Task: estimate the TPSS result for AlB2-type niobium diboride.
Answer: density of states within about 0.4 eV of the Fermi level 0.342 states/eV per atom